Calculated properties

rutile TiO2 supercell (8 formula units) with 1 In and 1 Ta substituting for Ti atoms, lowest-energy configuration found, relaxed at zero stress, space group Cm, ideal rutile axes a ≤ b, single domain, clamped, 0 K
functional: LDA
remark: the same calculation in r2SCAN+rVV10 missed its lab check; a very soft mode makes the permittivity uncertain along one axis; functionals give different space groups; the cell is polar, so this may be a frozen ferroelectric's response; undoped rutile TiO2 comes out much too soft
minimum principal static relative permittivity: 110
middle eigenvalue of ε_static: 136
largest principal static dielectric constant: 457

rutile TiO2 with 2 Ti replaced by Al and 2 interstitial hydrogen in a supercell of 8 formula units, lowest in energy of the configurations sampled, zero-stress P1 structure, undistorted rutile axes a ≤ b, monodomain at 0 K with strain held fixed
functional: PBEsol
remark: the same calculation in r2SCAN+rVV10 missed its lab check; undoped rutile TiO2 comes out much too soft
minimum principal static relative permittivity: 42.0
middle eigenvalue of ε_static: 53.1
largest principal static dielectric constant: 85.4

rutile TiO2 with 1 Pb for Ti and 2 Ta for Ti in 8 formula units, lowest arrangement found, stress-free, space group Cm, the ideal rutile cell's axes a ≤ b, single domain at 0 K and fixed strain
functional: r2SCAN+rVV10 with PBEsol's Born charges and ε∞
remark: this method missed its lab check; the cell is polar, so this may be a frozen ferroelectric's response; undoped rutile TiO2 comes out much too soft
minimum principal static relative permittivity: 16.1
middle eigenvalue of ε_static: 42.1
largest principal static dielectric constant: 46.0

TiO2 in the rutile structure with Hf occupying 1 of the Ti sites in 16 formula units, stress-free, space group Fmmm, the ideal rutile cell's axes a ≤ b, single domain at 0 K and fixed strain
functional: LDA
remark: the same calculation in r2SCAN+rVV10 missed its lab check; functionals disagree over twofold along one direction; functionals disagree on whether it's polar; undoped rutile TiO2 comes out much too soft
minimum principal static relative permittivity: 250
middle eigenvalue of ε_static: 282
largest principal static dielectric constant: 520

anatase-based superlattice with TiO2 and ZrO2 layers parallel to the (001) plane, 1 and 1 cation planes in turn, stress-free, space group C2, the ideal anatase cell's axes a ≤ b, single domain at 0 K and fixed strain
functional: PBEsol
remark: the same calculation in r2SCAN+rVV10 missed its lab check; the cell is polar, so this may be a frozen ferroelectric's response
minimum principal static relative permittivity: 14.8
middle eigenvalue of ε_static: 22.9
largest principal static dielectric constant: 71.5

superlattice of alternating rutile TiO2 and SiO2 layers in the (001) orientation, 1 and 3 cation planes in turn, stress-free, space group Cmmm, the ideal rutile cell's axes a ≤ b, single domain at 0 K and fixed strain
functional: LDA
remark: the same calculation in r2SCAN+rVV10 missed its lab check; undoped rutile TiO2 comes out much too soft
minimum principal static relative permittivity: 16.2
middle eigenvalue of ε_static: 19.3
largest principal static dielectric constant: 31.7

rutile TiO2 supercell of 16 formula units containing 1 oxygen vacancy and 2 N substituting for O, lowest-energy configuration found, relaxed at zero stress, space group Cm, ideal rutile axes a ≤ b, single domain, clamped, 0 K
functional: PBEsol
remark: the same calculation in r2SCAN+rVV10 missed its lab check; the cell is polar, so this may be a frozen ferroelectric's response; undoped rutile TiO2 comes out much too soft
minimum principal static relative permittivity: 87.3
middle eigenvalue of ε_static: 139
largest principal static dielectric constant: 451

rutile TiO2 with 1 Ti replaced by Gd and 1 interstitial hydrogen in a supercell of 8 formula units, lowest in energy of the configurations sampled, zero-stress P1 structure, undistorted rutile axes a ≤ b, monodomain at 0 K with strain held fixed
functional: r2SCAN+rVV10 with PBEsol's Born charges and ε∞
remark: this method missed its lab check; the cell is polar, so this may be a frozen ferroelectric's response; undoped rutile TiO2 comes out much too soft
minimum principal static relative permittivity: 27.7
middle eigenvalue of ε_static: 63.9
largest principal static dielectric constant: 88.9

anatase-phase TiO2 with 4 Ga substituted for Ti and 2 O atoms removed in a cell of 8 formula units, lowest-energy config. found, stress = 0, SG P1, ideal anatase axes, a ≤ b, single domain, const. strain, T = 0 K
functional: r2SCAN+rVV10 with PBEsol's Born charges and ε∞
remark: this method missed its lab check; the anatase cell is probably only metastable; the anatase cell is partly reconstructed
minimum principal static relative permittivity: 13.1
middle eigenvalue of ε_static: 18.7
largest principal static dielectric constant: 23.3

rutile TiO2 with 1 Gd for Ti and 1 F for O in 8 formula units, lowest arrangement found, stress-free, space group P1, the ideal rutile cell's axes a ≤ b, single domain at 0 K and fixed strain
functional: LDA
remark: the same calculation in r2SCAN+rVV10 missed its lab check; the cell is polar, so this may be a frozen ferroelectric's response; undoped rutile TiO2 comes out much too soft
minimum principal static relative permittivity: 49.3
middle eigenvalue of ε_static: 63.2
largest principal static dielectric constant: 83.4

perovskite BaTiO3 with 7 Zr for Ti in 8 formula units, one quasi-random cell, stress-free, space group R-3, pseudocubic axes a ≤ b ≤ c, single domain at 0 K and fixed strain
functional: LDA
remark: the same calculation in r2SCAN+rVV10 missed its lab check; a very soft mode makes the permittivity uncertain along one axis; functionals disagree on whether it's polar
minimum principal static relative permittivity: 229
middle eigenvalue of ε_static: 229
largest principal static dielectric constant: 310

rutile TiO2 with 1 B for Ti and 1 Ta for Ti in 8 formula units, lowest arrangement found, stress-free, space group P1, the ideal rutile cell's axes a ≤ b, single domain at 0 K and fixed strain
functional: PBEsol
remark: the same calculation in r2SCAN+rVV10 missed its lab check; the cell is polar, so this may be a frozen ferroelectric's response; undoped rutile TiO2 comes out much too soft
minimum principal static relative permittivity: 63.1
middle eigenvalue of ε_static: 72.4
largest principal static dielectric constant: 101

perovskite CaTiO3, (110) film at +2% biaxial strain, space group Pna21, pseudocubic axes a ≤ b, single domain at 0 K and fixed strain
functional: r2SCAN+rVV10 with PBEsol's Born charges and ε∞
remark: this method missed its lab check; the cell is polar, so this may be a frozen ferroelectric's response; r2SCAN+rVV10 overestimates undoped CaTiO3's permittivity
minimum principal static relative permittivity: 72.9
middle eigenvalue of ε_static: 218
largest principal static dielectric constant: 250

SrZrO3 (perovskite), coherent (001) layer, biaxial misfit strain u_m = +3%, single Pnma domain, pseudo-cubic axes ordered a ≤ b, strain-clamped response at 0 K
functional: r2SCAN+rVV10 with PBEsol's Born charges and ε∞
remark: not checked against measurements
minimum principal static relative permittivity: 31.0
middle eigenvalue of ε_static: 55.2
largest principal static dielectric constant: 94.8

rutile TiO2 supercell (8 formula units) with 1 In substituting for Ti and 1 Cl for O, lowest-energy configuration found, relaxed at zero stress, space group Cm, ideal rutile axes a ≤ b, single domain, clamped, 0 K
functional: LDA
remark: the same calculation in r2SCAN+rVV10 missed its lab check; a very soft mode makes the permittivity uncertain along one axis; the cell is polar, so this may be a frozen ferroelectric's response; undoped rutile TiO2 comes out much too soft
minimum principal static relative permittivity: 25.9
middle eigenvalue of ε_static: 50.9
largest principal static dielectric constant: 202

Al-doped rutile TiO2 with 2 Al replacing Ti and 1 O vacancy per 16 formula units, lowest arrangement found, (100) film at 0% biaxial strain, space group Fmm2, the ideal rutile cell's axes, single domain at 0 K and fixed strain
functional: LDA
remark: the same calculation in r2SCAN+rVV10 missed its lab check; functionals give different space groups; undoped rutile TiO2 comes out much too soft
minimum principal static relative permittivity: 60.1
middle eigenvalue of ε_static: 102
largest principal static dielectric constant: 436